{"formula": "Sr2LaO3", "sg": "C2/m", "xc": "r2SCAN+rVV10", "modulus of rigidity (G) [GPa]": 63, "tensile modulus [GPa]": 158}
{"formula": "calcium metaborate-I", "case": "temperature: 300", "xc": "Boltzmann equation in r2SCAN", "BTE-calculated mean phonon thermal conductivity κph at room temperature using the r²SCAN functional [W m-1 K-1]": 4.26, "smallest principal value of the lattice thermal conductivity tensor at room temperature calculated with the r²SCAN functional [W m-1 K-1]": 2.06, "ratio of the largest to the smallest principal lattice thermal conductivity at room temperature calculated with r2SCAN": 4, "mean fractional phonon linewidth ⟨Γ/ω⟩ at room temperature from r²SCAN [%]": 4.0, "off-diagonal fraction κOD/κL at room temperature (BTE, r2SCAN) [%]": 11.14}
{"formula": "cubic Ba3Sc2Ir2O12", "sg": "Pn-3m, No. 224", "xc": "r2SCAN", "net spin moment [μ_B/atom]": 0.00}
{"formula": "monoclinic BiSn4PTe4", "sg": "Cm, No. 8", "case": "temperature: 300", "xc": "PET-OMat, anharmonic (SCPH), static frequency at 300 K, on a structure that the potential relaxed and DFT didn't", "static SCPH frequency of the lowest zone-center optical mode at room temperature using an MLIP [1/cm]": 33}
{"formula": "orthorhombic RhSnSbO6", "sg": "Cmmm, No. 65", "xc": "Boltzmann equation in r2SCAN", "off-diagonal fraction κOD/κL at room temperature (BTE, r2SCAN) [%]": 1.33, "κph anisotropy ratio (max/min, 300 K, r2SCAN-BTE)": 1.60, "smallest principal value of the lattice thermal conductivity tensor at room temperature calculated with the r²SCAN functional [W m-1 K-1]": 27.1, "mean phonon Γ/ω at room temperature (r2SCAN BTE) [%]": 0.58, "BTE-calculated mean phonon thermal conductivity κph at room temperature using the r²SCAN functional [W m-1 K-1]": 34.70}
{"formula": "cubic Sr2MnTiO6", "sg": "Fm-3m, No. 225", "xc": "r2SCAN+U", "volume [Å³/atom]": 11.4}
{"formula": "hexagonal Ba3ScTe5", "sg": "P63/mcm, No. 193", "xc": "r2SCAN+rVV10", "lowest principal plasma energy [eV]": 0.17, "ratio of the second-largest to the largest principal plasma energy": 0.04, "solar absorptance of a flat surface [%]": 67, "light transmittance τv of a layer of thickness 10 nm under daylight illumination [%]": 62, "plasmonic quality factor −ε1/ε2 at 633 nm": 0.00, "reflectance at 633 nm [%]": 24}
{"formula": "Ir2Si3", "sg": "P63/mmc", "xc": "r2SCAN", "E_f [eV atom⁻¹]": -0.57}
{"formula": "cubic Na2InBi", "sg": "Fm-3m, No. 225", "xc": "r2SCAN+rVV10", "D_calc [g/cm^3]": 5.71, "energy relative to the most stable decomposition products [meV atom⁻¹]": 81, "E_coh [eV atom⁻¹]": 2.17, "DOS at the Fermi level [per eV per atom]": 0.02}
{"formula": "trigonal LuCuZnAsP", "sg": "P3m1, No. 156", "case": "temperature: 900, bands: hse06, carriers: electrons, doping: 19", "xc": "phonons at Γ and the response to a field (r2SCAN)", "ε_static as supplied to AMSET": 25.3, "effective phonon energy for polar optical scattering [meV]": 27}
{"formula": "trigonal YTiSbO6", "sg": "P312, No. 149", "xc": "r2SCAN", "D_calc [g/cm^3]": 5.23, "energy relative to the most stable decomposition products [meV atom⁻¹]": 19, "E_coh [eV atom⁻¹]": 5.97}
{"formula": "pyrite copper ditelluride(302) slab", "xc": "LDA", "remark": "perhaps lowered by a distortion", "γ_surf [J/m2]": 0.47}
{"formula": "SrAlGeN3", "sg": "Cc", "xc": "r2SCAN+rVV10", "E_f [eV atom⁻¹]": -1.10}
{"formula": "chalcopyrite zinc germanium dinitride", "case": "temperature: 300, grain: 20", "xc": "Boltzmann equation in PET-MAD, on a structure that the potential relaxed and DFT didn't", "average phonon thermal conductivity at room temperature from Boltzmann transport with an ML potential [W m-1 K-1]": 64.07, "lattice thermal conductivity along the most conductive direction at room temperature from the Boltzmann transport equation with a machine-learned potential [W m-1 K-1]": 67.31, "min. principal κL (300 K, BTE, MLIP) [W m-1 K-1]": 62.45, "MLIP-based Boltzmann-transport lattice thermal conductivity anisotropy (highest/lowest direction) at room temperature": 1.08, "average lattice thermal conductivity without isotope scattering at room temperature from the Boltzmann transport equation with a machine-learned interatomic potential [W m-1 K-1]": 70.63, "mean ratio of phonon linewidth to phonon frequency at room temperature from the Boltzmann equation with MLIP force constants [%]": 0.62}
{"formula": "orthorhombic LaMgSb2", "sg": "Pbcm, No. 57", "xc": "optB86b-vdW", "volume [Å³/atom]": 28.9}
{"formula": "SrY4Ge3Si2O17", "sg": "P21/m", "xc": "derived from first-order quasi-harmonic phonons in HSE06 (with r2SCAN's k-mesh correction)", "HSE06 mismatch in average coefficient of linear thermal expansion over 300–1000 K against a target of 5 × 10⁻⁶/K [10⁻⁶/K]": 0.6}